First-principles data

Task: estimate the r2SCAN meta-GGA result for Na6Be8O11(11-3) in P-1 (remark: may be polar).
Answer: surface energy 0.8 J/m²

Task: estimate the r2SCAN meta-GGA result for Th3GeSi(131) in Cmmm.
Answer: surface energy 1.3 J/m²

Task: estimate the r2SCAN meta-GGA result for the (411) surface of Cu8Ag in I4/mmm.
Answer: surface energy 1.6 J/m²

Task: estimate the r2SCAN meta-GGA result for the (102) surface of Li2Nd3In4 in Amm2.
Answer: surface energy 1.0 J/m²

Q: What does r2SCAN meta-GGA give for the (113) surface of tetragonal Ru2Si3 in P-4c2 (remark: may be polar)?
A: The surface energy is 2.1 J/m².

Task: estimate the r2SCAN meta-GGA result for C14 TiZn2(10-11).
Answer: surface energy 1.8 J/m²

Task: estimate the r2SCAN meta-GGA result for EuZnSi(0001) in P6_3/mmc.
Answer: surface energy 1.1 J/m²

Task: estimate the r2SCAN+U result for the (081) surface of BaMnF4 in Cmc21.
Answer: surface energy 0.5 J/m²

Task: estimate the r2SCAN meta-GGA result for the (0001) surface of Mg14AlSn in P-6m2.
Answer: surface energy 0.5 J/m²

Task: estimate the r2SCAN meta-GGA result for Cs3CoF5(101) in I4/mcm (remark: may be polar).
Answer: surface energy 0.3 J/m²

Task: estimate the r2SCAN meta-GGA result for RbN2(010) in Immm.
Answer: surface energy 0.2 J/m²

Q: What does r2SCAN meta-GGA give for NaMg4As3(0001) in R-3m (remark: may be polar)?
A: The surface energy is 0.6 J/m².

Task: estimate the r2SCAN meta-GGA result for the (112) surface of TiCoPt in P4/nmm.
Answer: surface energy 2.0 J/m²

Q: What does r2SCAN meta-GGA give for the (010) surface of Th2NiC in Cmcm (no spin)?
A: The surface energy is 1.1 J/m².

Task: estimate the r2SCAN meta-GGA result for Ba2Ta5O9(001) in P4/mmm.
Answer: surface energy 1.1 J/m²

Task: estimate the r2SCAN meta-GGA result for the (11-1) surface of MnFe4Ge6 in C2.
Answer: surface energy 1.2 J/m²

Task: estimate the r2SCAN meta-GGA result for Sc4H7(111) in P-43m.
Answer: surface energy 1.0 J/m²

Q: What does r2SCAN+rVV10 give for C11H15BF2(10-1) in P-1 (remark: perhaps lowered by a distortion)?
A: The surface energy is 0.1 J/m².

Task: estimate the r2SCAN meta-GGA result for the (110) surface of Mn2VGa in Fm-3m.
Answer: surface energy 1.7 J/m²

Q: What does r2SCAN+rVV10 give for chalcopyrite AuInTe2(101)?
A: The surface energy is 0.4 J/m².

Q: What does r2SCAN meta-GGA give for Nd2Mn3Cu9As7(10-10) in P-6?
A: The surface energy is 1.0 J/m².

Q: What does r2SCAN meta-GGA give for Os2Ge3(112) in P-4c2?
A: The surface energy is 1.9 J/m².

Q: What does r2SCAN meta-GGA give for Cs2HgSnSe4(211) in I-42m?
A: The surface energy is 0.3 J/m².

Task: estimate the r2SCAN meta-GGA result for V3Cr2B6(111) in Cmmm (no spin).
Answer: surface energy 3.0 J/m²